crystal & symmetry & method & static dielectric constant for point-charge screening \\
\hline
n = 3 Ruddlesden-Popper Ca4Ti3O10 & - & r2SCAN & 149.2 \\
chalcopyrite Ga0.5Al0.5As & I-42d & r2SCAN & 11.7 \\
Ca3Al2As4 & C2/c & r2SCAN & 17.3 \\
KCu2TaSe4 & Ama2 & r2SCAN & 11.8 \\
SrWN3 & C2/c & r2SCAN & 15.2 \\
ordered Sr0.75Ca0.25S & Cmmm & r2SCAN+rVV10 & 10.6 \\
BaBS3 & P21/c & r2SCAN+rVV10 & 7.9 \\
La6WO12 & R-3 & r2SCAN & 25.8 \\